## cubic ZnS, substitutional Re on the Zn site (Re_Zn), 12.5% Re-doped
WC results
net spin magnetisation per cell: 0.975 Bohr magnetons
maximum spin magnetic moment on a single atom: 0.503 Bohr magnetons

## alpha-BiFeO3, substitutional Pt on the Fe site (Pt_Fe), 1 out of 8
r2SCAN+rVV10 results
net spin magnetisation per cell: 4 Bohr magnetons
maximum spin magnetic moment on a single atom: 3.874 Bohr magnetons

## ScInGaN3 (space group P-3m1), Ti substituting for Sc, 1 in 8
GGA-PBEsol results
remark: doubtful
net spin magnetisation per cell: 0.250 Bohr magnetons
maximum spin magnetic moment on a single atom: 0.136 Bohr magnetons

## MnPdNiAu (space group I-4m2, No. 119), substitutional Cu on the Ni site (Cu_Ni), 1 out of 8
GGA-PBEsol results
remark: doubtful
net spin magnetisation per cell: 0.206 Bohr magnetons

## CoAl11 (space group P-3m1, No. 164), neutral interstitial B atom (B_i), 48-site supercell
LDA results
remark: doubtful
net spin magnetisation per cell: 0.000 Bohr magnetons

## LiRaFeF6 (space group P312, No. 149), neutral F monovacancy (V_F), 27-site supercell
GGA-PBEsol results
net spin magnetisation per cell: 14 Bohr magnetons
maximum spin magnetic moment on a single atom: 3.930 Bohr magnetons

## galena (PbS), substitutional Nb on the Pb site (Nb_Pb), 1 out of 16
LAK results
net spin magnetisation per cell: 3 Bohr magnetons
maximum spin magnetic moment on a single atom: 2.145 Bohr magnetons

## In7P5Sb2 (space group Cm), Zn substituting for In (site 6 of 7), 1 in 21
HISS results
remark: doubtful
net spin magnetisation per cell: 0.000 Bohr magnetons
maximum spin magnetic moment on a single atom: 0.053 Bohr magnetons

## Sr2ZnO2I2 (space group C2/m, No. 12), substitutional Al on the Zn site (Al_Zn), 1 out of 6
GGA-PBEsol results
net spin magnetisation per cell: 1 Bohr magnetons
maximum spin magnetic moment on a single atom: 0.069 Bohr magnetons

## K4BaU3O12 (space group Im-3m), F substituting for O (next to 2 U), 1 in 24
EV93 results
net spin magnetisation per cell: 1 Bohr magnetons
maximum spin magnetic moment on a single atom: 0.295 Bohr magnetons

## chalcopyrite ZnSiAs2 (space group I-42d), Nb substituting for Zn, 10% Nb
r²SCAN results
net spin magnetisation per cell: 1 Bohr magnetons
maximum spin magnetic moment on a single atom: 0.631 Bohr magnetons

## beta-Si3N4, substitutional Sb on the Si site (Sb_Si), 1 out of 12
GGA-PBEsol results
remark: doubtful
net spin magnetisation per cell: 0.499 Bohr magnetons
maximum spin magnetic moment on a single atom: 0.108 Bohr magnetons

## Gd2Sn2O7 (space group Fd-3m, No. 227), substitutional P on the O site (P_O) (next to 4 Gd), 1 out of 28
r²SCAN results
net spin magnetisation per cell: 57 Bohr magnetons
maximum spin magnetic moment on a single atom: 6.911 Bohr magnetons

## 2H-VSe2 (space group P6_3/mmc, No. 194), neutral Se self-interstitial (Se_i), 24-site supercell
r²SCAN results
remark: doubtful: the moment doesn't fit the electron count, so bands are partly filled on this k-mesh
net spin magnetisation per cell: 4.857 Bohr magnetons
maximum spin magnetic moment on a single atom: 1.046 Bohr magnetons

## Cu3NbS3Se (space group R3m, No. 160), substitutional Co on the Cu site (Co_Cu), 1 out of 12
r²SCAN results
net spin magnetisation per cell: 2 Bohr magnetons
maximum spin magnetic moment on a single atom: 1.856 Bohr magnetons

## elpasolite Cs2NaSbCl6, neutral interstitial Li atom (Li_i), 30-site supercell
TASK results
net spin magnetisation per cell: 1.008 Bohr magnetons
maximum spin magnetic moment on a single atom: 0.427 Bohr magnetons

## In6Ga2PtO8 (space group Fm-3m, No. 225), substitutional Cd on the In site (Cd_In), 1 out of 12
MS0 results
remark: doubtful: the moment doesn't fit the electron count, so bands are partly filled on this k-mesh
net spin magnetisation per cell: 0.778 Bohr magnetons
maximum spin magnetic moment on a single atom: 0.097 Bohr magnetons

## ordered Sr0.2Ca0.8O (space group C2/m, No. 12), substitutional P on the O site (P_O) (next to 4 Ca and 2 Sr), 1 out of 15
r²SCAN results
net spin magnetisation per cell: 1 Bohr magnetons
maximum spin magnetic moment on a single atom: 0.556 Bohr magnetons

## ordered In0.25Al0.75Te (space group P6_3mc, No. 186), substitutional Bi on the Te site (Bi_Te) (site 1 of 4), 1 out of 24
LDA results
remark: doubtful: the moment doesn't fit the electron count, so bands are partly filled on this k-mesh
net spin magnetisation per cell: 0.556 Bohr magnetons
maximum spin magnetic moment on a single atom: 0.149 Bohr magnetons

## Fe6CoGe (space group R-3m, No. 166), neutral Ge antisite on the Co site (Ge_Co), 32-site supercell
GGA-PBEsol results
remark: doubtful
net spin magnetisation per cell: 55.22 Bohr magnetons

## Sr8AuAs5 (space group I-4, No. 82), neutral Au antisite on the As site (Au_As) (site 1 of 2), 28-site supercell
r2SCAN+rVV10 results
remark: doubtful
net spin magnetisation per cell: 2 Bohr magnetons

## In2Al4As5Sb (space group P3m1), Ge substituting for Al (site 2 of 4), 1 in 16
GGA-PBEsol results
remark: doubtful: the moment doesn't fit the electron count, so bands are partly filled on this k-mesh
net spin magnetisation per cell: 0.722 Bohr magnetons
maximum spin magnetic moment on a single atom: 0.109 Bohr magnetons

## orthorhombic CuGeO3, substitutional Zn on the Cu site (Zn_Cu), 1 out of 6
r²SCAN results
remark: not the ground state
net spin magnetisation per cell: 5 Bohr magnetons
maximum spin magnetic moment on a single atom: 0.711 Bohr magnetons

## CaGa4O7 (space group C2/c, No. 15), substitutional P on the O site (P_O) (site 1 of 4), 1 out of 14
r²SCAN results
remark: doubtful: the k-mesh, or the interpolation on it, may be too coarse
net spin magnetisation per cell: 0.500 Bohr magnetons
maximum spin magnetic moment on a single atom: 0.199 Bohr magnetons